* formation of surface-bound Al(CH₃)₂ and acac fragments from Al(acac)(CH₃)₂ adsorbed on the Al/Ir-terminated (110) facet of IrAl, acac: acetylacetonate: harmonic transition-state theory on RPBE//rev-vdW-DF2 (remark: a bond is so stretched that an adsorbate may be little more than its pieces; the saddle has no imaginary mode on a rigid slab; the barrier may be far too high, as the path may not begin at the reactant's lowest pose; DFT didn't follow the whole path; the reactant is unbound in this method, so this means little) log10(k1/s⁻¹), forward step, T = 200 °C 2.0, log10(k1/s⁻¹), forward step, T = 300 °C 4.2, log10(k1/s⁻¹), forward step, T = 400 °C 5.7
* a-In-Zn-O (cation ratio In:Zn = 1:2), O atom (bonded to 1 In and 3 Zn; 3.61 Å from the defect) at an O vacancy (charge 0; the missing O was bonded to 2 In and 2 Zn; nearest metals In at 2.0 Å, Zn at 2.0 Å, Zn at 2.1 Å, In at 2.4 Å and Zn at 3.4 Å): HSE06 on r2SCAN geometries (remark: such values missed their lab check; a learned potential made the glass; it may ionize in a larger cell) ¹⁷O C_Q 2.84 MHz
* amorphous InGaZnO4, Zn atom (neighbours O at 1.94, 2.08 and 2.10 Å; H at 1.60 Å; nearest metal In at 2.88 Å; 1.6 Å from the defect) at interstitial H (charge -1; as H on metal; nearest metals Zn at 1.6 Å, In at 2.0 Å, Zn at 2.5 Å, Zn at 2.5 Å and Ga at 3.0 Å): LAK ΔSCF on r2SCAN geometries (remark: not checked against measurements; a learned potential made the glass; usually not the lowest form at this charge; without the cell's charged background, about 0.2 eV higher per unit of positive charge) Zn 2p BE shift vs. mean Zn BE of the defect-free film 0.30 eV
* clean C54 TiSi₂(001) surface, reacted TiCl4 (split into Cl3Ti (on Si and Ti) and Cl (on Ti)), at a coverage of 0.64/nm²: r2SCAN on r2SCAN+rVV10 geometries (remark: the thin slab distorts; the surface is metastable, as it has a lower form; other products may be lower) Φ_(surface+adsorbate) 4.30 eV